Computed values

r²SCAN+rVV10 with HSE06 band edges gives Fm-3m InTe(111) on Pnnm FeP2(001) (remark: this method failed a lab check: a barrier's change between two metals on one substrate) a barrier height ΦBn of 0.79 eV and a barrier height ΦBp of 0.83 eV.
r²SCAN+rVV10 with HSE06 band edges gives rutile RuO2(100) on top of α-CdP2(100) (remark: this method failed a lab check: a barrier's change between two metals on one substrate) a barrier height ΦBn of 1.26 eV and a barrier height ΦBp of 0.86 eV.
r²SCAN+rVV10 with HSE06 band edges predicts that cubic LaZn(100) on top of orthorhombic TaVO5(100) (remark: this method failed a lab check: a barrier's change between two metals on one substrate) has a barrier height ΦBn of 0.07 eV and a barrier height ΦBp of 3.43 eV.
r²SCAN with HSE06 band edges predicts that Mo3Si on InAlP2(110) (remark: this method failed a lab check: a barrier's change between two contacts on one III–V crystal; this method failed a lab check: a barrier's change between two nitrides or other such compounds on Si or Ge) has a barrier height ΦBn of 0.94 eV and a barrier height ΦBp of 1.29 eV.
r²SCAN+rVV10 with HSE06 band edges predicts that Fm-3m NdS(100) on P63mc CuI(10-10) (remark: this method failed a lab check: a barrier's change between two metals on one substrate; 4f levels left out) has a barrier height ΦBn of 0.75 eV and a barrier height ΦBp of 1.85 eV.
r²SCAN+rVV10 with HSE06 band edges gives Pt3Sn(111) on top of rutile-structured GeO2(101) a barrier height ΦBn of 0.98 eV.
r²SCAN with HSE06 band edges gives 4H-SiC(000-1) with a TiS overlayer (remark: this method failed its lab check) a barrier height ΦBn of 0.72 eV and a barrier height ΦBp of 2.42 eV.
r²SCAN with HSE06 band edges predicts that Si(111) with a LaRh3 overlayer (remark: this method failed its lab check) has a barrier height ΦBn of 0.58 eV and a barrier height ΦBp of 0.54 eV.
r²SCAN with HSE06 band edges gives PdIn on Ga2AsSb(110) (remark: this method failed a lab check: a barrier's change between two contacts on one III–V crystal; this method failed a lab check: a barrier's change between two nitrides or other such compounds on Si or Ge) a barrier height ΦBn of 0.18 eV and a barrier height ΦBp of 0.23 eV.
r²SCAN+rVV10 with HSE06 band edges gives the RuO2(110)/1L-WSSe (S side down) contact (remark: this method failed a lab check: a barrier's change between two contacts, against spectra) a barrier height ΦBn of 1.384 eV and a barrier height ΦBp of 0.546 eV.
r²SCAN with hybrid band edges predicts that a film of DyLaO3 on 1L-MoS2 (remark: a learned potential made the glass; this method failed its lab check; 4f levels left out) has a CBO (insulator − the semiconductor) of 3.378 eV and a VBO (semiconductor − the insulator) of -0.187 eV.
r²SCAN with HSE06 band edges predicts that BP(110) with a Cr3Si overlayer (remark: this method failed a lab check: a barrier's change between two contacts on one III–V crystal; this method failed a lab check: a barrier's change between two nitrides or other such compounds on Si or Ge) has a barrier height ΦBn of 1.30 eV and a barrier height ΦBp of 0.65 eV.
r²SCAN with HSE06 band edges predicts that GaAs(110) with a Zr2Rh overlayer (remark: this method failed its lab check) has a barrier height ΦBn of 0.45 eV and a barrier height ΦBp of 0.78 eV.
r²SCAN+rVV10 with HSE06 band edges gives trigonal Ni2In3(0001) on top of hexagonal Na3As(0001) (remark: this method failed a lab check: a barrier's change between two metals on one substrate) a barrier height ΦBn of -0.40 eV and a barrier height ΦBp of 1.11 eV.
r²SCAN+rVV10 with HSE06 band edges gives δ-Ni2Si(001) on top of tetragonal CuBSe2(110) (remark: this method failed a lab check: a barrier's change between two metals on one substrate) a barrier height ΦBn of 1.57 eV and a barrier height ΦBp of 0.78 eV.
r²SCAN with HSE06 band edges gives PtGe on CdZnTe2(001) (remark: this method failed a lab check: a barrier's change between two contacts on one III–V crystal; this method failed a lab check: a barrier's change between two nitrides or other such compounds on Si or Ge) a barrier height ΦBn of 0.78 eV and a barrier height ΦBp of 0.69 eV.
r²SCAN+rVV10 with HSE06 band edges gives bcc V(100) on top of hexagonal AlN(10-10) (remark: this method failed a lab check: a barrier's change between two metals on one substrate) a barrier height ΦBn of 1.73 eV and a barrier height ΦBp of 3.91 eV.
r²SCAN with HSE06 band edges predicts that H-terminated diamond(001) with a Sc overlayer (remark: this method failed its lab check) has a barrier height ΦBn of 4.42 eV and a barrier height ΦBp of 0.87 eV.
r²SCAN with HSE06 band edges gives Gd5Si3 on Si(111), with segregated Pd (remark: this method failed its lab check; 4f levels left out) a barrier height ΦBn of 0.29 eV and a barrier height ΦBp of 0.83 eV.
r²SCAN with HSE06 band edges gives Si(111) with a ZrGe overlayer a barrier height ΦBn of 0.24 eV and a barrier height ΦBp of 0.87 eV.
r²SCAN+rVV10 with HSE06 band edges gives P4/mmm MnIr(112) on Pnma GdGaO3(100) (remark: this method failed a lab check: a barrier's change between two metals on one substrate; 4f levels left out) a barrier height ΦBn of 2.69 eV and a barrier height ΦBp of 3.13 eV.
r²SCAN with HSE06 band edges gives AlN(0001) with a Pd3Pb overlayer (remark: this method failed its lab check) a barrier height ΦBn of 2.72 eV and a barrier height ΦBp of 2.89 eV.
DFT (r2SCAN) predicts that the MoSi2(110)/Si(111) interface (remark: an idealized interface; this method failed its lab check) has a barrier height for electrons (ΦB,n) of 0.31 eV and a p-type Schottky barrier height of 0.47 eV.
r²SCAN+rVV10 with HSE06 band edges gives cubic LuPd(100) on top of TiO2(100) (P42/mnm) (remark: this method failed a lab check: a barrier's change between two metals on one substrate) a barrier height ΦBn of 0.48 eV and a barrier height ΦBp of 2.89 eV.